Computed values

Crystal & Space group & Case & Method & Remark & Result & experimental value \\
\hline
orthorhombic ZrSiO4 & Cmmm & - & GGA-PBEsol & - & elastic Debye temperature θ_D 773.9 K & ZrSiO4 (zircon, I41/amd): Debye temperature 725 K (from elastic constants set iii) \\
Li4PtPdF12 & R-3m & - & GGA-PBEsol & doubtful: it includes the strain energy of another functional's geometry & heat of formation -1.91 eV atom⁻¹ & - \\
W2MoO9 & P-3m1 & +1.5% biaxial strain in the (0001) plane & HSE06@PBE & - & calculated minimum vertical band gap 2.131 eV & - \\
monoclinic MoCr7N8 & Cm & +1.5% biaxial strain parallel to (001) & LAK & doubtful & N(E) within ~0.4 eV of E_F 0.534 states/eV per atom & - \\
orthorhombic NiFe3B2 & Fmm2 & under uniaxial strain of -2% in the [001] direction & GGA-PBEsol & - & magnetic moment per atom 0.96 μ_B/atom & - \\
hexagonal ordered Hf0.5Zr0.5N & P-6m2 & - & r2SCAN meta-GGA & doubtful: it includes the strain energy of another functional's geometry & heat of formation -1.96 eV atom⁻¹ & - \\
tetragonal VTaSc2O8 & I-4 & - & B3LYP & - & calculated energy gap 4.28 eV & - \\
hexagonal AlCdZr4C2 & P-6m2 & - & GGA-PBE & - & N(E) within ~0.2 eV of E_F 0.583 states/eV per atom & - \\